First-principles data

ScLi in C2/m, #12
functional: DFT-LDA
average DOS within approximately ±0.4 eV of the Fermi level: 1.303 states/eV per atom
mixing energy relative to Sc and Li in the P63/mmc structure: 218.2 meV atom⁻¹

CuO in P42/mmc, N substituting for O, 12.5% N
functional: DFT-LDA
average DOS within approximately ±0.4 eV of the Fermi level: 0.502 states/eV per atom

NbTa3S7Se in P3m1, #156, neutral vacancy on the sulfur sublattice (site 5 of 7), 36-atom supercell
functional: DFT-LDA
average DOS within approximately ±0.4 eV of the Fermi level: 0.602 states/eV per atom

Mo2Ta2CN3 in P3m1, neutral N vacancy (site 2 of 3), 32-atom cell
functional: DFT (PBE)
average DOS within approximately ±0.4 eV of the Fermi level: 0.393 states/eV per atom

α-Co in P6_3/mmc, #194, substitutional zinc dopant, doped with 6.25% zinc
functional: DFT (PBEsol)
average DOS within approximately ±0.4 eV of the Fermi level: 0.990 states/eV per atom
degree of spin polarisation around E_F: -48.84 %
total magnetic moment per cell: 22.92 μB
largest on-site spin moment: 1.609 μB

WTaSe4 in P-6m2, #187, neutral vacancy on the tantalum sublattice, 24-atom supercell
functional: DFT-LDA
average DOS within approximately ±0.4 eV of the Fermi level: 0.259 states/eV per atom

InGaSe3, Pb substituting for In in a sheet, 25% Pb
functional: DFT-LDA
average DOS within approximately ±0.4 eV of the Fermi level: 0.144 states/eV per atom

In2Te2S in Cm, #8, silicon substituting for indium (next to 1 S and 3 Te), sublattice concentration 1/12
functional: DFT-LDA
average DOS within approximately ±0.4 eV of the Fermi level: 0.203 states/eV per atom

ordered Zr0.5Ti0.5N in P-6m2, #187, neutral interstitial oxygen, 36-atom supercell
functional: DFT (PBE)
average DOS within approximately ±0.4 eV of the Fermi level: 0.284 states/eV per atom

Al5Ag in C2/m, #12
functional: SCAN
average DOS within approximately ±0.4 eV of the Fermi level: 0.342 states/eV per atom

VTiTa2B4 in P2/m, #10
functional: vdW-DF-cx
average DOS within approximately ±0.4 eV of the Fermi level: 0.263 states/eV per atom

Hf4CN3 in I4/mmm, #139
functional: DFT (r2SCAN)
average DOS within approximately ±0.4 eV of the Fermi level: 0.225 states/eV per atom

ordered FeS0.5Se0.5 in P4/nmm, #129, antimony substituting for selenium, +1.5% equibiaxial strain parallel to (001), Sb doping level 12.5%
functional: DFT (r2SCAN)
remark: doubtful
average DOS within approximately ±0.4 eV of the Fermi level: 0.691 states/eV per atom

Fe2Ni3Zn in P4/mmm
functional: WC
average DOS within approximately ±0.4 eV of the Fermi level: 1.264 states/eV per atom
degree of spin polarisation around E_F: -11.67 %
largest on-site spin moment: 2.595 μB

Pt5Er in Cmmm, #65
functional: DFT (PBEsol)
average DOS within approximately ±0.4 eV of the Fermi level: 1.435 states/eV per atom
degree of spin polarisation around E_F: -54.84 %
largest on-site spin moment: 2.536 μB

In4NPAs2 in R3m, #160
functional: DFT-LDA
average DOS within approximately ±0.4 eV of the Fermi level: 0.092 states/eV per atom

Nb4Ta2C3 in P-3m1, #164, manganese substituting for tantalum, doped with 25% manganese
functional: DFT (PBE)
average DOS within approximately ±0.4 eV of the Fermi level: 0.500 states/eV per atom
degree of spin polarisation around E_F: 5.11 %

Si4Ge3C in P-43m, #215
functional: DFT (PBEsol)
average DOS within approximately ±0.4 eV of the Fermi level: 0.112 states/eV per atom
mixing enthalpy with respect to F-43m SiC and F-43m SiGe: 259.4 meV atom⁻¹

Sn2GaAgO6 in R3, #146, neutral tin self-interstitial, 40-atom supercell
functional: DFT (PBEsol)
remark: doubtful: the average over energy may be far from the value at the Fermi level itself, and can even change the other way
average DOS within approximately ±0.4 eV of the Fermi level: 0.033 states/eV per atom

WMoPt2 in Pmm2, Au substituting for Pt (site 1 of 2), 12.5% Au
functional: DFT (PBEsol)
average DOS within approximately ±0.4 eV of the Fermi level: 0.663 states/eV per atom

CuCoSi4 in R-3m, #166, neutral cobalt self-interstitial, 24-atom supercell
functional: DFT (PBE)
average DOS within approximately ±0.4 eV of the Fermi level: 0.275 states/eV per atom

AuPt7 in Fm-3m, #225, palladium substituting for platinum (next to 2 Au and 10 Pt), doped with 14.3% palladium
functional: DFT (r2SCAN)
remark: doubtful
average DOS within approximately ±0.4 eV of the Fermi level: 1.261 states/eV per atom

Ba3HfNb2O9 in P4/mmm
functional: DFT (PBEsol)
average DOS within approximately ±0.4 eV of the Fermi level: 0.173 states/eV per atom

PtPdGeSi in Pm, #6
functional: DFT (r2SCAN)
average DOS within approximately ±0.4 eV of the Fermi level: 0.267 states/eV per atom

SnInAg6 in P4/mmm, #123
functional: MS2
remark: doubtful: the k-mesh, or the interpolation on it, may be too coarse
average DOS within approximately ±0.4 eV of the Fermi level: 0.254 states/eV per atom

Pt2SrBaSb6 in C2, #5, neutral vacancy on the platinum sublattice (site 2 of 2), 30-atom supercell
functional: DFT (PBEsol)
average DOS within approximately ±0.4 eV of the Fermi level: 0.438 states/eV per atom

ReW2S6 in Cm, #8
functional: rev-vdW-DF2
remark: doubtful
average DOS within approximately ±0.4 eV of the Fermi level: 0.408 states/eV per atom

W3NbS8 in Pmm2, #25, neutral interstitial lithium, 24-atom supercell
functional: r²SCAN+D3(BJ)-ATM+SOC
average DOS within approximately ±0.4 eV of the Fermi level: 0.124 states/eV per atom

CuNiCo2 in Pmm2, #25, platinum substituting for copper, doped with 25% platinum
functional: PW91
average DOS within approximately ±0.4 eV of the Fermi level: 1.086 states/eV per atom
degree of spin polarisation around E_F: -66.40 %
total magnetic moment per cell: 15.97 μB
largest on-site spin moment: 1.720 μB

Ni4PtFe in P3m1, #156, lithium substituting for nickel (next to 9 Ni and 3 Pt), doped with 25% lithium
functional: rSCAN
average DOS within approximately ±0.4 eV of the Fermi level: 0.740 states/eV per atom
degree of spin polarisation around E_F: -59.69 %
total magnetic moment per cell: 4.807 μB
largest on-site spin moment: 2.887 μB

Co3Ti2GeSi3 in Amm2, #38
functional: DFT-LDA
average DOS within approximately ±0.4 eV of the Fermi level: 0.779 states/eV per atom

Laves phase Bi2K, silver substituting for bismuth, sublattice concentration 1/16
functional: DFT (r2SCAN)
remark: doubtful: the k-mesh, or the interpolation on it, may be too coarse
average DOS within approximately ±0.4 eV of the Fermi level: 0.273 states/eV per atom